DFT results

1. HfN₃NbZr [Imm2]: r2SCAN (remark: doubtful: it includes the strain energy of another functional's geometry) ΔHf -1.73 eV atom⁻¹
2. Si₅Sn [P3m1]: PET-OMat-S (machine-learned potential) atomic volume 22.7 Å^3/atom